DFT results

With DFT (PBEsol), we obtain for PdCu<sub>2</sub>In (P4/mmm, no. 123) an electronic density of states near the Fermi level (within about 0.2 eV) of 0.386 states/eV per atom, an average electron speed at the Fermi level of 7.272 10⁵ m/s, a Hill-averaged shear modulus G<sub>H</sub> of 47.24 GPa, a VRH Young's modulus of 128.1 GPa, an elastic stiffness constant C<sub>11</sub> of 191.5 GPa and an elastic stiffness constant C<sub>12</sub> of 129.8 GPa. Calculations on Ga2AlP2As (P-3m1) with HSE06 hybrid DFT yield an electronic density of states near the Fermi level (within about 0.2 eV) of 0.282 states/eV per atom. Calculations on Cu2Sn3 (P-3m1) with DFT (PBEsol) yield an electronic density of states near the Fermi level (within about 0.2 eV) of 0.397 states/eV per atom. Calculations on ordered Ba<sub>0.5</sub>Sr<sub>0.25</sub>Ca<sub>0.25</sub> (Cmm2, no. 35) with rev-vdW-DF2 yield an electronic density of states near the Fermi level (within about 0.2 eV) of 1.227 states/eV per atom. Calculations on ZrSbSe (Immm, no. 71) with r2SCAN+SOC yield an electronic density of states near the Fermi level (within about 0.2 eV) of 0.185 states/eV per atom. With MS-PBEl, we obtain for Sn<sub>2</sub>Ge<sub>3</sub>C (Imm2, no. 44) an electronic density of states near the Fermi level (within about 0.2 eV) of 0.115 states/eV per atom. With r2SCAN+D3(BJ)+SOC, we obtain for Hf<sub>2</sub>IrAg (P4/mmm, no. 123) an electronic density of states near the Fermi level (within about 0.2 eV) of 0.649 states/eV per atom and an average electron speed at the Fermi level of 3.874 10⁵ m/s. With r2SCAN-L, we obtain for Sc2Cd (P63/mmc) an electronic density of states near the Fermi level (within about 0.2 eV) of 0.739 states/eV per atom. With OFR2, we obtain for HfAgInSn (Pmmm, no. 47) an electronic density of states near the Fermi level (within about 0.2 eV) of 0.395 states/eV per atom and an average electron speed at the Fermi level of 6.545 10⁵ m/s. Calculations on MgTi<sub>2</sub>Pd<sub>3</sub> (P4/mmm, no. 123) (on the lattice of MgSc2Pd3) with HISS (remark: doubtful: the cell isn't fully relaxed) yield an electronic density of states near the Fermi level (within about 0.2 eV) of 0.534 states/eV per atom, a spin polarisation near the Fermi level of 12.48 % and a maximum site-projected spin moment of 1.113 μB. Calculations on hexagonal close-packed Rh with rMS-RPBEl yield an electronic density of states near the Fermi level (within about 0.2 eV) of 1.611 states/eV per atom and an average electron speed at the Fermi level of 4.142 10⁵ m/s. Calculations on BaSi<sub>2</sub> (P6/mmm, no. 191) (+0.5% uniaxial strain along [11-20]) with r2SCAN meta-GGA yield an electronic density of states near the Fermi level (within about 0.2 eV) of 0.581 states/eV per atom, an average electron speed at the Fermi level of 5.875 10⁵ m/s, an energy relative to the unstrained structure of 0.016 meV per atom and a uniaxial stress (tension positive) of 0.045 GPa. Calculations on SrCu<sub>5</sub> (F-43m, no. 216) with DFT (PBEsol) yield an electronic density of states near the Fermi level (within about 0.2 eV) of 0.570 states/eV per atom, a Hill-averaged shear modulus G<sub>H</sub> of 18.24 GPa, a VRH Young's modulus of 51.39 GPa, an elastic stiffness constant C<sub>11</sub> of 124.1 GPa, an elastic stiffness constant C<sub>12</sub> of 78.86 GPa and an elastic stiffness constant C<sub>44</sub> of 15.79 GPa. With r2SCAN meta-GGA, we obtain for Ti<sub>3</sub>MoAl<sub>2</sub> (P-3m1, no. 164) an electronic density of states near the Fermi level (within about 0.2 eV) of 0.395 states/eV per atom. Calculations on SrAgIn2Ge (I4mm) with DFT (PBEsol) yield an electronic density of states near the Fermi level (within about 0.2 eV) of 0.248 states/eV per atom, a Hill-averaged shear modulus G<sub>H</sub> of 21.36 GPa, a VRH Young's modulus of 56.78 GPa, an elastic stiffness constant C<sub>11</sub> of 68.19 GPa, an elastic stiffness constant C<sub>12</sub> of 56.36 GPa and an elastic stiffness constant C<sub>13</sub> of 35.76 GPa. With HISS, we obtain for MoPd<sub>2</sub> (Cmcm, no. 63) an electronic density of states near the Fermi level (within about 0.2 eV) of 0.368 states/eV per atom.